DFT results

F<sub>6</sub>NiTa (I4/mmm, no. 139)
functional: DFT-PBEsol
calculated energy gap: 0.00 eV

C5Cl3BrOS (P21/c)
functional: DD-r²SCANH+SOC
calculated energy gap: 5.42 eV